Simulation summary

formula; symmetry; lab value; method; remark; enthalpy of formation [eV atom⁻¹]
V₆IrGa intermetallic; Pm3̄, #200; -; SCAN; -; -0.49
Sc2InYN4; P2/m; -; N12; -; -1.12
Ga₂Al₂As₃Sb; Cmm2, #35; -; LDA; -; -0.30
Pd2Al3Sn; Pn-3m; -; GGA-PBEsol; -; -0.55
PdNiP (palladium nickel phosphide); P6̄2m, #189; -; optPBE-vdW; -; -0.40
NbTiSi2; Amm2; -; PET-MAD-S 1.6 (machine-learned potential); -; -0.75
LiIn₃Mn₄Sn₄ intermetallic; I4mm, #107; -; GGA-PBEsol; -; 0.08
Ba₂SrIn₄O₉ (barium strontium indium oxide); R32, #155; -; r²SCAN; -; -2.22
Ca₄LaYN₄ (calcium lanthanum yttrium nitride); P2/m, #10; -; LDA; doubtful: it includes the strain energy of another functional's geometry; -1.32
Ga₅P₂Sb₃; R3m, #160; -; PET-MAD-S 1.6 (machine-learned potential); -; -0.27
ScAl5N6; P3m1; -; GGA-PBEsol; -; -1.51
OsRuSe4; P21/c; -; r²SCAN; -; -0.40
ScMnNi₄ intermetallic; F4̄3m, #216; -; GGA-PBEsol; -; -0.30
SrGeN₂; I4̄2d, #122; -; AM05; doubtful: it includes the strain energy of another functional's geometry; -0.59
NbAu₃ intermetallic; Pmmn, #59; -; r²SCAN; -; -0.08
Zn₂GeSiSb₄; I4̄2m, #121; -; r²SCAN; -; -0.01
LuSeF; P6̄m2, #187; -; LDA; doubtful: it includes the strain energy of another functional's geometry; -2.90
NbRu₃RhAl₃ intermetallic; Amm2, #38; -; rSCAN; doubtful: it includes the strain energy of another functional's geometry; -0.80
tantalum digermanide; I4/mcm, #140; -; r²SCAN; -; 0.05
In₂Al₂NP₃; C2, #5; -; vdW-DF3-opt2; -; -0.45
Sc2HfNbGe2; P-4m2; -; HSE06; -; -0.74
anatase-type tin dioxide; -; SnO2 (tetragonal, P42/mnm): formation enthalpy -577.63 kJ/mol (298 K); SCAN; -; -1.85
NbNi₄Ga intermetallic; C2/m, #12; -; LDA; doubtful: it includes the strain energy of another functional's geometry; -0.28
Pd₅Si (palladium silicide); R32, #155; -; GGA-PBEsol; -; -0.30
HfZr₂GeO₈; P4̄2m, #111; -; GGA-PBEsol; -; -3.10
Cd₄MgSe₅ (cadmium magnesium selenide); R3̄m, #166; -; optB86b-vdW; doubtful: it includes the strain energy of another functional's geometry; -0.64
Mg₃NbSbO₈; R3m, #160; -; r²SCAN+D3(BJ); -; -2.54
Pb₄GeCSn₂; R3m, #160; -; r²SCAN; -; 0.56
Pd2Pt3Ag4; Fmm2; -; MACE-MPA-0 (machine-learned potential); -; 0.01
TiCu₂Al intermetallic; P4/mmm, #123; -; GGA-PBEsol; -; -0.18
Ni2AuSi; P4/mmm; -; HSE06; -; -0.11
TaNbAsP; Cm; -; r²SCAN; -; -0.89